Computed values

DFT-r2SCAN gives chalcopyrite AgInS2 (space group I-42d) (+0.75% biaxial strain in the (001) plane) a strain energy per atom of 0.346 meV atom⁻¹ and an average in-plane stress (tensile positive) of 0.309 GPa.
rVV10 predicts that C₇H₁₃ClN₂O₅ (space group P2₁/c) ([001]–[010] shear strain: +1.2%) has a strain energy per atom of 0.038 meV atom⁻¹ and a stress in shear of 0.060 GPa.
DFT (LDA) gives C₆HF₅O (space group Cc) (uniaxial [100] strain of -3%, laterally clamped) a strain energy per atom of 1.353 meV atom⁻¹ and a uniaxial stress (tension positive) of -1.497 GPa.
PET-OMAD-S (machine-learned potential) gives NbPdSi (space group Pnma) (+2.4% (010) biaxial strain, out-of-plane dimension fixed) a strain energy per atom of 20.18 meV atom⁻¹ and an average in-plane stress (tensile positive) of 8.639 GPa.
PET-OMat-S (machine-learned potential) predicts that VAu₄ (space group C2/m) (-2.4% (001) biaxial strain, out-of-plane dimension fixed) has a strain energy per atom of 19.23 meV atom⁻¹ and an average in-plane stress (tensile positive) of -7.981 GPa.
DFT-PBEsol predicts that Zr₃GeO₈ (space group I4̄2m) (uniaxial [001] strain of +1.6%) has a strain energy per atom of 2.315 meV atom⁻¹ and a uniaxial stress (tension positive) of 4.433 GPa.
DFT-r2SCAN gives In₃Ga₄BSb₈ (space group P3m1) (uniaxial [112̄0] strain of -1.2%) a strain energy per atom of 0.922 meV atom⁻¹ and a uniaxial stress (tension positive) of -0.873 GPa.
PET-OMat-S (machine-learned potential) gives PdCoNiAuIn₆ (space group Pm) (+3% (001) biaxial strain) a strain energy per atom of 14.25 meV atom⁻¹ and an average in-plane stress (tensile positive) of 3.605 GPa.